DFT results

With r2SCAN+rVV10, we obtain for substitutional Fe on the Cr site in Cr2La2C3 [C2/m] (substituted fraction x = 1/8) a substitution energy of 0.48 eV.
With HSEsol, we obtain for a (0001)-oriented film of LaBr3 (roughly 11 angstroms thick) an ionization energy of 7.18 eV.
With BEEF-vdW, we obtain for La2IrAu3Ga4 [P-4m2] a density of states within about 0.4 eV of the Fermi level of 0.583 states/eV per atom.
With DFT (PBEsol), we obtain for the ordered In0.8Al0.2As (100) surface [I-4] (19.0 Å thick) an ionization energy of 4.77 eV.
With r2SCAN meta-GGA, we obtain for the (100) surface of Fe2Pd8Sb [C2/m] (13.3 Å film) a net moment of 0.76 μB/atom.
Calculations on a neutral Al vacancy in Y3IrNi2Al3 [P31m] (27-atom cell, from the pure elements) with DFT (PBEsol) yield a defect formation energy of 2.25 eV.
Calculations on a neutral Ti monovacancy (15-fold site) in Al6Ti7 [R-3m] (periodic cell with 52 atoms) with r2SCAN meta-GGA yield a mean outward shift of the defect site's first shell of neighbours of 0.020 Å and a largest shift of a host atom of 0.084 Å.
With rev-vdW-DF2, we obtain for a 2D sheet of SnTaS4 [C2/m] (2 ML) a cleavage energy of 0.39 J/m2.
Calculations on a neutral In vacancy (site 2 of 2) in VIn2AlO6 [R3] (40-atom cell) with DFT (PBEsol) yield a density of states within about 0.4 eV of the Fermi level of 0.290 states/eV per atom, a spin polarisation near the Fermi level of 98.90 %, a net spin moment of the cell of 5 μB and a largest spin moment on one atom of 1.306 μB.
With r2SCAN meta-GGA, we obtain for B substituting for O in La3GaO [Pm-3m] (1 in 8) a density of states within about 0.4 eV of the Fermi level of 0.608 states/eV per atom.
Calculations on LiNaB2C2 [Pmm2] with LAK yield an energy of mixing from NaBC and LiBC in the P-6m2 structure of 34.27 meV/atom.
Calculations on Y2FeAl4Ge2 [I4/mmm] with r2SCAN+SOC yield a density of states within about 0.4 eV of the Fermi level of 0.377 states/eV per atom.